First-principles data

Within r2SCAN, an O atom (bonded to 2 In and 1 Ga; 2.93 Å from the defect) at an O vacancy holding one H (charge -1; as H on metal; the missing O was bonded to 3 In and 1 Zn; nearest metals Zn at 1.6 Å, In at 2.0 Å, In at 2.3 Å, In at 2.5 Å and Ga at 3.6 Å) in amorphous InGaZnO$_{4}$ (remark: not checked against measurements; a learned potential made the glass; metals trap two of the electrons, and in HSE06 such forms are almost never as stable as charge +1; without the cell's charged background, about 0.2 eV higher per unit of positive charge; with the core hole its sign may differ) is found to have an initial-state O 1s core-level binding energy shift relative to the O average in the defect-free film of -0.32 eV and an O 1s binding energy shift in the initial-state approximation, relative to the same atom without the defect of -0.16 eV.